compound & space group & case & theory & remark & mean electron mass [electron masses] & measured \\
\hline
CuMn2BiSe4 & Cm & +1% uniaxial strain along [010] & PBEsol & - & 0.89 & - \\
Ge2TeSe & - & sheet & RPBE & - & 0.11 & - \\
N2 S2 Sc2 Zr1 & P-6m2 & - & RPBE & - & 0.86 & - \\
Rb4 Se4 Ti1 & P-43m & - & PBEsol & doubtful & 1.65 & - \\
Al1 Ga5 N6 & Cm & under biaxial strain of +3% in the (100) plane & PBEsol+D3(BJ) & - & 0.16 & - \\
GaB3N3P & Pmm2 & at 4 GPa & GFN1-xTB (tight binding) & - & 0.59 & - \\
cubic TiO2 & Fm-3m & - & MS2 & - & 0.85 & TiO2 (anatase, I41/amd): electron mass 1 m_e (single crystal) \\
Ge1 O8 Si3 & C2 & +1.12% [010]/[001] shear strain & WC & - & 0.61 & - \\
Bi1 Li1 O2 & R-3m & - & LDA & doubtful & 0.40 & - \\
4H-SiC & P63mc & +1.6% biaxial strain in the (11-20) plane, other dimensions held & PBEsol & - & 0.35 & unstrained SiC (4H, P63mc): electron mass 0.36 m_e (conductivity) \\
La2 Lu1 O6 Y1 & P3m1 & +1% [0001] uniaxial strain & PBE & - & 1.10 & - \\
Cl6 Cs2 Cu1 Sc1 & P-3m1 & - & PBEsol & - & 1.51 & - \\
TiSiO4 & C2/m & -1.5% uniaxial strain along [010] & PBEsol & doubtful & 5.47 & - \\
MgZn2O3 & P3m1 & +1.5% biaxial strain in the (10-10) plane & PBEsol & - & 0.22 & - \\
Ca1 Cl2 Cs2 H2 & P4/mmm & - & r2SCAN+D3(BJ) & - & 1.15 & - \\
La1 Nb2 O8 Y1 & C2 & +6.75% [100]/[010] shear strain & PBE & - & 1.37 & - \\
KO3Br & R3m & - & LDA & - & 0.49 & - \\
Ba1 O4 Te1 & F-43m & - & PBE & - & 0.37 & - \\
Cd1 O2 Sr1 & R-3m & - & LDA & - & 0.27 & - \\
Ga1 In3 S1 Se3 & - & 2D form, +0.75% in-plane biaxial strain & MS2 & - & 0.22 & - \\
Cs1 Nb1 O6 W1 & Imma & - & PBE & - & 0.75 & - \\
Ag1 Na1 Nb1 O6 Ta1 & R3 & - & PBEsol & - & 1.82 & - \\
Ge1 O3 Sr1 & R32 & under an applied pressure of 15 GPa & LDA & - & 0.37 & - \\
Rb2SnF6 & P-3 & +3.6% shear strain between [0001] and [1-100] & PBE & - & 0.71 & - \\
Al2 N4 Zn1 Zr1 & Pm & - & WC & - & 0.35 & - \\
BaSrZrTiO6 & Pmmm & -2.4% uniaxial strain along [010], other dimensions held & PBE & - & 0.60 & - \\
C1 Li1 & Immm & - & PBEsol+D3(BJ) & - & 0.52 & - \\
orthorhombic SiSe2 & Ibam & - & PBE+D3(BJ) & - & 0.58 & - \\
Al1 N2 Y1 & I41/amd & - & PBEsol & - & 0.33 & - \\
Cd1 Mg3 O6 Zn2 & P3m1 & +0.5% [11-20] uniaxial strain & PBE & - & 0.28 & - \\
C3 Hf1 Si2 & P3m1 & - & PBEsol & doubtful & 0.66 & - \\
rutile HfO2 & - & +3% [110] uniaxial strain & GLLB-SC & - & 0.83 & - \\